DFT-HSE06 predicts that Ni2Pt2SnSi [P4mm] has a theoretical VBM–CBM gap of 0.00 eV.